DFT results

SrSc2S4 in Pnma | r²SCAN+rVV10 | enthalpy of formation: -2.34 eV/atom